First-principles data

With B3LYP-D4/C-PCM with no outer waters, we obtain for [MoO3(C2O4)]2− in water (distorted trigonal bipyramidal, singlet, ligand bound by 2 carboxyl O; ligand, in any protonation state: oxalate) a highest harmonic vibrational frequency of 1717 cm⁻¹.